Y$_2$HgS$_4$ [Fd$\bar{3}$m, no. 227]; r2SCAN meta-GGA; density 4.70 g/cm³; energy above competing phases 16 meV/atom; cohesive energy 4.70 eV/atom
NaCa$_2$ScO$_4$ [Cmmm, no. 65]; r2SCAN+rVV10; density 3.48 g/cm³; energy above competing phases 10 meV/atom; cohesive energy 5.86 eV/atom
La$_3$Si$_4$ [Immm, no. 71]; DFT (PBEsol); density 5.43 g/cm³; states at Fermi level 0.79 per eV per atom
NaNbSe2 [P63/mmc]; r2SCAN meta-GGA; density 5.57 g/cm³; cohesive energy 4.34 eV/atom
Mg$_4$GeS$_5$ [I4, no. 79]; r2SCAN meta-GGA; density 3.01 g/cm³; energy above competing phases 69 meV/atom; cohesive energy 3.90 eV/atom
HgIF [R3m, no. 160]; r2SCAN+rVV10; density 7.44 g/cm³; energy above competing phases 73 meV/atom; cohesive energy 1.95 eV/atom
BaPdBi [P2$_1$3, no. 198]; DFT (PBEsol); density 8.05 g/cm³; states at Fermi level 0.23 per eV per atom
LaAsTe [Pnma, no. 62]; r2SCAN+rVV10; density 6.64 g/cm³; energy above competing phases -58 meV/atom; cohesive energy 4.79 eV/atom
CsNa2PS4 [I-42m]; r2SCAN+rVV10; density 2.63 g/cm³; energy above competing phases 25 meV/atom; cohesive energy 3.46 eV/atom
B1 AgBr; r2SCAN meta-GGA; density 6.44 g/cm³; energy above competing phases -54 meV/atom; cohesive energy 2.56 eV/atom; vs lab value: density 6.47 g/cm³ (single crystal, 293 K), cohesive energy 118.7 kcal/mol (298 K)
CsRbCu$_2$Se$_2$ [P2$_1$/m, no. 11]; r2SCAN+rVV10; density 4.15 g/cm³; energy above competing phases 4 meV/atom; cohesive energy 3.35 eV/atom
BaHSCl [C2/m, no. 12]; rev-vdW-DF2; density 3.12 g/cm³; energy above competing phases 66 meV/atom
CsPd$_4$CdTe$_2$ [P4/mmm, no. 123]; r2SCAN meta-GGA; density 7.32 g/cm³; energy above competing phases 162 meV/atom; cohesive energy 3.26 eV/atom; states at Fermi level 0.56 per eV per atom
AgBiSe$_2$ [Fdd2, no. 43]; r2SCAN+D4; density 7.89 g/cm³; energy above competing phases 40 meV/atom; vs lab value: AgBiSe2 (P-3m1): density 7.95 g/cm³ (300 K, X-ray density)
Sr$_2$CoNbO$_6$ [Fm$\bar{3}$m, no. 225]; r2SCAN+U; density 5.99 g/cm³; energy above competing phases -22 meV/atom
elpasolite Rb$_2$NaErF$_6$; r2SCAN meta-GGA; density 4.66 g/cm³; energy above competing phases -6 meV/atom